- amorphous In-Zn oxide (In:Zn = 1:5), In atom (bonded to 5 O at 2.07 to 2.15 Å), defect-free, quenched sample 2: LAK on r2SCAN geometries (remark: such values missed their lab check, which had only other elements; a learned potential made the glass) quadrupole coupling C_Q of ¹¹⁵In 118 MHz
- a-InGaO (In:Ga = 2:1), In atom (bonded to 5 O at 2.05 to 2.13 Å), pristine, quenched model 2: LAK on r2SCAN geometries (remark: such values missed their lab check, which had only other elements; a learned potential made the glass) quadrupole coupling C_Q of ¹¹⁵In 248 MHz